the reaction Mo((CH3)3CN)2(N(CH3)2)2* → Mo((CH3)3CN)(N(CH3)2)2* + (CH3)3CN* on Mo(110) by optB88-vdW//rev-vdW-DF2 (remark: the same calculation in rev-vdW-DF2 missed its lab check) -> intrinsic activation energy of the surface step, from the adsorbed reactant 0.44 eV, transition-state level on the energy profile, with the gas-phase reactant as zero -4.24 eV